Q: What does DFT (r2SCAN) give for the V_O + 2H defect close to the orthorhombic Hf0.5Zr0.5O2(100)/amorphous SiO2 interface (at a depth of 5.9 Å in orthorhombic Hf0.5Zr0.5O2, measured from interface 1) (remark: one site in one model; a metastable level in HSE06; the passivant doesn't stay bonded at the defect; the same calculation in HSE06 missed its lab check)?
A: The thermodynamic transition level (+4/+3) with respect to the valence band maximum of orthorhombic Hf0.5Zr0.5O2 is 2.75 eV and the thermodynamic transition level (+3/+2) with respect to the valence band maximum of orthorhombic Hf0.5Zr0.5O2 is 0.63 eV.